First-principles data

When an In atom (bonded to 5 O; to 4 O without the defect; 3.68 Å from the defect) at interstitial H (charge -1; as a hydroxyl; nearest metals Ga at 2.4 Å, In at 2.6 Å, Ga at 2.7 Å, Zn at 2.8 Å and In at 3.3 Å) in amorphous InGaZnO₄ is calculated with DFT (r2SCAN) (remark: not checked against measurements; a learned potential made the glass; it may ionize in a larger cell; metals trap two of the electrons, and in HSE06 such forms are almost never as stable as charge +1; without the cell's charged background, about 0.2 eV higher per unit of positive charge; with the core hole its sign may differ), the ΔEB(In 1s, initial state) with respect to the pristine-film In average is -0.09 eV and the change in the atom's initial-state In 1s binding energy on introducing the defect is 0.05 eV.
We ran DFT (r2SCAN) on an In atom (bonded to 6 O; 2.69 Å from the defect) at interstitial H (charge -1; as a hydroxyl; nearest metals In at 2.6 Å, In at 2.7 Å, In at 2.8 Å, In at 2.9 Å and In at 3.0 Å) in amorphous In₂O₃ (remark: not checked against measurements; a learned potential made the glass; metals trap two of the electrons, and in HSE06 such forms are almost never as stable as charge +1; includes a lasting rearrangement of the glass; without the cell's charged background, about 0.2 eV higher per unit of positive charge; with the core hole its sign may differ) and found that its ΔEB(In 1s, initial state) with respect to the pristine-film In average is -0.43 eV and its change in the atom's initial-state In 1s binding energy on introducing the defect is -0.32 eV.